First-principles data

Sr3ZrTi2O9 (#147), Bi_Ti center, sublattice concentration 1/6 | SevenNet-l3i5 (machine-learned potential) | substitution energy 7.61 eV
scheelite-type PbWO4, N_O center, sublattice concentration 1/16 | DFT-PBEsol | substitution energy 4.86 eV
CdS (#164), Sb_Cd center, sublattice concentration 1/18 | SevenNet-0 (machine-learned potential) | substitution energy 0.92 eV
In5AlN6 (#156), Si_In center (site 1 of 5), sublattice concentration 1/15 | DFT (LDA) (remark: doubtful: it includes the strain energy of another functional's geometry) | substitution energy -2.51 eV
W (Im-3m), Ni substituting for W, 1 in 32 | SevenNet-l3i5 (machine-learned potential) | substitution energy 0.78 eV
HfSnS4 (#156), Sc_Hf center, sublattice concentration 1/4 | r²SCAN+rVV10 (remark: doubtful: it includes the strain energy of another functional's geometry) | substitution energy 0.85 eV
beta-HGaO2, Mg_Ga center, sublattice concentration 1/8 | SevenNet-l3i5 (machine-learned potential) | substitution energy -0.17 eV
SnSi2 (P3m1), Al substituting for Si (site 6 of 8), 1 in 32 | r²SCAN+rVV10 (remark: doubtful) | substitution energy 0.03 eV
HfMoN2 (#187), O_N center, sublattice concentration 1/18 | LAK (remark: doubtful: it includes the strain energy of another functional's geometry) | substitution energy -1.04 eV
hexagonal-diamond Ge, Al_Ge center, sublattice concentration 1/36 | SevenNet-l3i5+D3(BJ) (machine-learned potential) | substitution energy 0.25 eV
Cd2AsBr (#156), Ga_Cd center (4-fold site), sublattice concentration 1/18 | DFT-PBEsol | substitution energy 0.03 eV
ordered CuIn0.25Ga0.75O2 (#10), Sn_Ga center (site 1 of 3), sublattice concentration 1/6 | DFT-r2SCAN | substitution energy 2.31 eV